[PBE+D3(BJ)] HgO in No. 154: formation energy = -0.34 eV/atom [experimental value: formation enthalpy = -21.4 kcal/mol, or -0.464 eV/atom (hexagonal, 298 K)]
[MACE-MPA-0 (machine-learned potential)] Cd2GeSiO6 in R3: formation energy = -1.85 eV/atom
[optB88-vdW] HfTa3Si8 in No. 38: formation energy = -0.24 eV/atom
[LDA] CoCu in No. 166 (remark: doubtful: it includes the strain energy of another functional's geometry): formation energy = 0.16 eV/atom
[r²SCAN] YScInN3 in No. 44: formation energy = -1.35 eV/atom
[MACE-MPA-0+D3(BJ) (machine-learned potential)] Zr3Ge3N8 in Imm2: formation energy = -0.71 eV/atom
[PET-OMat-S (machine-learned potential)] Ga4PAs3 in P-43m: formation energy = -0.35 eV/atom
[GGA-PBE] Pt4AgAuIn2 in No. 123: formation energy = -0.28 eV/atom
[LDA] spinel HgCr2S4 (remark: doubtful: it includes the strain energy of another functional's geometry): formation energy = -0.62 eV/atom
[PBEsol+D3] RbZn2BO3Cl2 in No. 155 (remark: doubtful: it includes the strain energy of another functional's geometry): formation energy = -1.89 eV/atom
[SCAN] Ge2InSb3Se8 in No. 21 (remark: doubtful: it includes the strain energy of another functional's geometry): formation energy = -0.18 eV/atom
[GGA-PBEsol] Y2Sc4AlN7 in No. 107: formation energy = -1.79 eV/atom
[GGA-PBEsol] Hf2SnSiO8 in I-4m2: formation energy = -2.84 eV/atom
[GGA-PBE] Hf3V3C4 in No. 156 (remark: doubtful: it includes the strain energy of another functional's geometry): formation energy = -0.51 eV/atom
[GGA-PBEsol] Sn3VS8 in No. 25 (remark: doubtful: it includes the strain energy of another functional's geometry): formation energy = -0.27 eV/atom
[PET-OMat-S (machine-learned potential)] InB5N5P in No. 156 (remark: doubtful: it includes the strain energy of another functional's geometry): formation energy = -0.13 eV/atom
[PW91] Sr2MgWO6 in No. 127 (remark: doubtful: it includes the strain energy of another functional's geometry): formation energy = -2.63 eV/atom
[MACE-MPA-0 (machine-learned potential)] Ni3AgCuIn in P3m1: formation energy = 0.08 eV/atom
[r2SCAN+rVV10] Li4CuCoO4 in No. 10 (remark: doubtful: it includes the strain energy of another functional's geometry): formation energy = -1.59 eV/atom
[LAK] Ga2BN2Sb in No. 156 (remark: doubtful: it includes the strain energy of another functional's geometry): formation energy = 0.01 eV/atom
[SevenNet-0 (machine-learned potential)] HfTa2N3 in No. 164: formation energy = -1.22 eV/atom
[r²SCAN] CaPt2P2 in No. 139: formation energy = -0.83 eV/atom
[rSCAN] V3Pb in P63/mmc (remark: doubtful: it includes the strain energy of another functional's geometry): formation energy = 0.17 eV/atom
[r²SCAN] SiO2 in No. 141 (remark: doubtful: it includes the strain energy of another functional's geometry): formation energy = -2.85 eV/atom [experimental value: SiO2 (c II, P3121): formation enthalpy = -910.7 kJ/mol (298.15 K, crystalline form stable below 848 K)]
[revPBE] Co3RuSiGe in No. 6 (remark: doubtful: it includes the strain energy of another functional's geometry): formation energy = -0.18 eV/atom
[revTPSS] BaAl2SnO6 in No. 121: formation energy = -2.44 eV/atom
[GGA-PBEsol] Ag6InSn in No. 123: formation energy = -0.04 eV/atom
[LDA] ZrMoSiN in No. 160: formation energy = -0.79 eV/atom
[SevenNet-0 (machine-learned potential)] ordered Na0.5K0.5Cl in No. 123: formation energy = -1.91 eV/atom
[revTPSS] ordered HgS0.5Se0.5 in No. 156 (remark: doubtful: it includes the strain energy of another functional's geometry): formation energy = -0.11 eV/atom
[GGA-PBEsol] VPtSi in No. 216: formation energy = -0.45 eV/atom
[MACE-MPA-0 (machine-learned potential)] CuCNTe in No. 160: formation energy = 0.24 eV/atom